Compound & Case & Theory & Remark & Result \\
\hline
Cr(CO)₆ adsorbate on the (0001) surface of α-quartz SiO₂ with a geminal silanol coverage of 9.7 per nm² & coverage 0.70 per nm², intact & r²SCAN+rVV10 & - & minimum non-bonding separation of adsorbate O from surface Si 3.40 Å \\
porous organosilicate glass (SiCOH) with two methyl groups to three Si (modelled as Si27C18O45H54) & reaction Si-CH3 + HF → Si-F + CH4 of one molecule with one Si-CH3 bond, at one 1.84 Å bond picked for a low product, with the attacked Si bonded to 3 O and 1 C, and the leaving C to 3 H and 1 Si at angles of 109°, 111° and 113° to the bond & r²SCAN on r²SCAN+rVV10 geometries & the same calculation in r2SCAN+rVV10 missed its lab check on reaction energies; the glass is a bond-switching model & reaction energy (relative to the gas-phase molecule and pristine glass, by-product in the gas phase, negative if exothermic) -1.82 eV \\